NiCo6Ge in P-6m2 by DFT-LDA => lowest optical phonon at the zone centre (negative if imaginary) 122.5 cm⁻¹
MoGaF6 in Fm-3m by MACE-MPA-0 (machine-learned potential) => lowest optical phonon at the zone centre (negative if imaginary) -93.03 cm⁻¹
Tl4Bi3Sb in I4/mmm by r²SCAN => lowest optical phonon at the zone centre (negative if imaginary) -71.58 cm⁻¹
ordered Ba0.5Ca0.5Zr0.5Ti0.5O3 in P4mm by SevenNet-0 (machine-learned potential) => lowest optical phonon at the zone centre (negative if imaginary) 40.05 cm⁻¹
Y2Pd2O5 in P42/m by PET-OMat-S (machine-learned potential) => lowest optical phonon at the zone centre (negative if imaginary) 98.83 cm⁻¹
Ba2CaSe3 in P-3m1 by SevenNet-0+D3(BJ) (machine-learned potential) => lowest optical phonon at the zone centre (negative if imaginary) 56.82 cm⁻¹
Ta2IrAl3 in P6_3/mmc by MACE-MPA-0 (machine-learned potential) => lowest optical phonon at the zone centre (negative if imaginary) 71.04 cm⁻¹
BaGe3O4 in P-62c by MACE-MPA-0 (machine-learned potential) => lowest optical phonon at the zone centre (negative if imaginary) 59.08 cm⁻¹
C10H16N2O2 in P-1, at 0.5 GPa by r2SCAN+D3(BJ) => lowest optical phonon at the zone centre (negative if imaginary) 79.38 cm⁻¹
Zr3PtNiCuAl3 in P-6 by GGA-PBEsol => lowest optical phonon at the zone centre (negative if imaginary) 111.5 cm⁻¹
Ba2MgSO6 in Fm-3m by GGA-PBEsol => lowest optical phonon at the zone centre (negative if imaginary) 146.0 cm⁻¹, mean electronic relative permittivity 4.261, long-wavelength refractive index (mean over directions) 2.064, birefringence (extraordinary less ordinary index) 0.000
ordered YTe0.5S0.5 in P6_3/mmc by PET-MAD-S 1.6 (machine-learned potential) => lowest optical phonon at the zone centre (negative if imaginary) 74.13 cm⁻¹
Ti2Nb6C4AsP3 in Cm by SevenNet-0 (machine-learned potential) => lowest optical phonon at the zone centre (negative if imaginary) 88.71 cm⁻¹
C7H10O5 in P1 by rVV10 => lowest optical phonon at the zone centre (negative if imaginary) 68.28 cm⁻¹
Lu2ScAlO6 in C2/m, -1.5% uniaxial strain along [010] by r²SCAN => lowest optical phonon at the zone centre (negative if imaginary) -61.68 cm⁻¹, mean electronic relative permittivity 4.160, long-wavelength refractive index (mean over directions) 2.039
ordered Ga0.5Al0.5As0.75Sb0.25 in R3m by GGA-PBEsol => lowest optical phonon at the zone centre (negative if imaginary) 42.63 cm⁻¹